Simulation summary

| Crystal | Space group | Case | Method | Remark | Result |
|---|---|---|---|---|---|
| amorphous indium gallium zinc oxide with an atomic ratio of In:Ga:Zn = 1:3:2 | - | O atom (bonded to 1 In, 1 Ga and 1 Zn; 3.08 Å from the defect) at interstitial H (charge -1; as a hydroxyl; nearest metals Zn at 2.4 Å, Zn at 2.4 Å, Zn at 2.4 Å, Ga at 2.6 Å and In at 2.7 Å) | HSE06 on r2SCAN geometries | such values missed their lab check; a learned potential made the glass; metals trap two of the electrons, and in HSE06 such forms are almost never as stable as charge +1; includes a lasting rearrangement of the glass | ¹⁷O quadrupolar coupling constant C_Q 4.65 MHz |
| Si(111) slab with H atoms on the remaining surface sites | - | band of the antisymmetric deformation of SiH3 bonded to Si (2 modes per cell) at the reacting site after the step SiH4(g) → SiH3* + H* (at two neighbouring top atoms (bare Si and bare Si)), cell covering 1.2 square nanometres | r2SCAN+rVV10 | not checked against measurements; the product may have lower forms | I_IR per cell (E ⊥ surface) 0.0 km/mol |
| ordered Hf₀.₅Zr₀.₅O₂ | Pc, No. 7 | pair made of fluorine on the oxygen site and carbon on the oxygen site (F_O–C_O), polar orthorhombic phase, Hf and Zr in alternate (001) planes, charge -2, spin 1/2, on the O site with 1 Hf and 2 Zr at a mean 2.11 Å and the O site with 2 Hf and 2 Zr at a mean 2.19 Å, about C1 symmetry, nucleus: Hf with 7 O at 2.05 to 2.26 Å, 3.23 Å from the atom with the most spin | PBEsol on HSE06 geometries | - | ∫(ρ↑ − ρ↓) dV over the atom's Voronoi cell 0.083 electrons |
| baddeleyite-type hafnium dioxide | - | pair made of silicon on the hafnium site and silicon on the hafnium site (Si_Hf–Si_Hf), defect charge of -2 | r2SCAN meta-GGA | - | Bader charge of one O atom 1.5 Å from the defect center -1.51 e; Bader charge of one O atom 1.9 Å from the defect center -1.48 e; Bader charge of one O atom 2.0 Å from the defect center -1.45 e; Bader charge of one O atom 2.3 Å from the defect center -1.45 e; Bader charge of one Hf atom 2.7 Å from the defect center 2.63 e; Bader charge of one O atom 3.0 Å from the defect center -1.50 e |
| magnesium difluoride | P4₂/mnm, No. 136 | rutile-type structure, shear on (010) along [001], other stresses relaxed | r2SCAN meta-GGA | - | shear stress based on instantaneous area at a shear strain γ of 21% 10.7 GPa; shear stress based on instantaneous area at a shear strain γ of 24.5% 11.9 GPa; shear stress based on instantaneous area at a shear strain γ of 28% 12.8 GPa; shear stress based on instantaneous area at a shear strain γ of 31.5% 13.6 GPa; shear stress based on instantaneous area at a shear strain γ of 35% 14.0 GPa; shear stress based on instantaneous area at a shear strain γ of 37.1% 14.1 GPa |
| iridium | Fm3̄m, No. 225 | free-standing (100) slab, 5.01 nm thick,, 26 atomic layers thick, [011] transport direction, T = 300 K | PBEsol on rescaled r2SCAN geometries | not checked against measurements | width-normalised ballistic conductance for a chemical potential shift of -0.2 eV 106 G₀/nm; width-normalised ballistic conductance for a chemical potential shift of -0.1 eV 107 G₀/nm; width-normalised ballistic conductance for a chemical potential shift of +0.1 eV 111 G₀/nm; width-normalised ballistic conductance for a chemical potential shift of +0.2 eV 112 G₀/nm |
| amorphous Y₂Si₂O₇ with one added Ru atom | - | charge state +3, E_F at midgap, averaged over the lowest-energy site of each cell | PBEsol on r2SCAN geometries | not checked against measurements; a learned potential made the glass | E_sol (ref. free Ru atom) -3.45 eV |
| non-crystalline SnO₂ | - | one He atom, most stable site in a single supercell, center 2.34 Å from the nearest unperturbed host atom, shortest guest–host distance d(He–O) = 2.39 Å | r2SCAN+rVV10 | not checked against measurements; a learned potential made the glass | E(host + dissolved gas) − E(host) − E(free gas) 0.27 eV; solution-energy zero-point correction ΔE_ZPE 0.06 eV |
| molybdenum(IV) sulfide | P6₃/mmc, No. 194 | 2H, (0001)[21̄1̄0] shear, all other stress components relaxed | optB88-vdW | the same calculation in r2SCAN+rVV10 missed its lab check | τ_ideal (true shear stress, first peak) 0.55 GPa |
| initially bare m-WO₃(001) at an oxygen replacement density of 3.7 nm⁻², with 2 Cl taking the place of each O | - | simulation cell with a 1.08 nm² cross-section parallel to the surface | HSE06//r2SCAN+rVV10 | - | ΔV_vac relative to the unmodified surface, referenced to the bulk-like potential in the slab interior 0.43 eV |
| H₃PO₄ attack on an In(OH)₂(H₂O)-NHIn(OH)₂(H₂O) cluster representing InN with In–N bond rupture in aqueous medium | - | 3 extra explicit H2O, [etchant] = 1 M, incoming ligand coordinates to the metal first | ωB97M-V/SMD//B3LYP-D4 | this method missed its lab check; includes the metal's uptake of water; the metal may hold too few waters; forms with a further bridge, which can be much lower, were left out | electronic energy of TS1 (In–O bond formation) relative to the isolated reactants -156.8 kJ/mol; ΔE_el of the intermediate vs. separated reactants (scissile bond intact, new non-aqua ligand on the metal) -196.1 kJ/mol; E_elec(TS2, In–N breaking and H transfer) − E_elec(separated reactants) -119.7 kJ/mol; electronic energy of the product complex relative to the isolated reactants -201.5 kJ/mol |
| Ta₄N₃ | I4/mmm, No. 139 | interstitial carbon (Cᵢ), p(CH₄) = p(H₂) = 1 bar, assuming no compound formation | r2SCAN+rVV10 on rescaled r2SCAN geometries | not checked against measurements; beyond the dilute limit, so only a formal value | log₁₀ c_eq (dissolved C atoms per host atom, T = 100 °C) -1.2; log₁₀ c_eq (dissolved C atoms per host atom, T = 400 °C) 1.3; log₁₀ c_eq (dissolved C atoms per host atom, T = 800 °C) 2.6 |
| Ga-Zn-O in the amorphous phase (Ga:Zn at. ratio 5:1) | - | Zn atom (bonded to 5 O at 1.95 to 2.27 Å), defect-free, melt-quenched sample 6 | r2SCAN with semicore states | such values missed their lab check; a learned potential made the glass | ⁶⁷Zn NQCC (C_Q) 32.1 MHz |
| low-cristobalite SiO₂ (101) facet carrying trimethylsilyloxy groups at 2.4/nm² and OH at 2.4/nm² | - | N atom (in a molecule with no bond to the surface; bonded to C and Mo; one of 2 alike) of intact adsorbed Mo(NtBu)2(NMe2)2, adsorbate coverage of 0.61 per nm² | r2SCAN ΔSCF on r2SCAN+rVV10 geometries | not checked against measurements; one of several forms of this termination | core-level N 1s binding-energy shift (relative to N bonded to C and Mo in gaseous Mo(NtBu)2(NMe2)2) -0.76 eV; initial-state part of the N 1s shift (relative to N bonded to C and Mo in gaseous Mo(NtBu)2(NMe2)2) -0.16 eV; final-state (screening) part of the N 1s shift (relative to N bonded to C and Mo in gaseous Mo(NtBu)2(NMe2)2) -0.60 eV |
| B3-type GaN with cation-site occupancies of 12.5% Li and 25% Zr | - | zero stress, one Ga₃₀Zr₁₂Li₆N₄₈ special quasirandom structure (SQS) | DFT-LDA | not checked against measurements | energy relative to the wurtzite-type (B4) structure 97.2 meV per formula unit |
| reaction ScCp3* → Sc(cyclo[CCHCHCHCH])Cp2* + H* on Al/Sc-terminated Al3Sc(111) precovered with 6.9 H per nm² | - | 2.03 nm² of surface per periodic cell | RPBE//rev-vdW-DF2 | the surface itself rearranges; the search may have missed a lower arrangement of the layer; any barrier to entering the layer is left out; only an estimate, as no saddle converged | apparent activation energy relative to the gas-phase reactant 1.23 eV |